Calculated properties

formula & symmetry & theory & sensing figure of a clamped film [GV/m] \\
\hline
calcium telluride (CaTe) & P6$_{3}$/mmc & derived from a symmetry test for piezoelectricity & 0.0 \\
AlCrO$_{2}$(OH)$_{2}$ & Pm & derived from Berry phases under strain for piezoelectricity (r²SCAN+U, with HSE06's ε∞) & 8.1 \\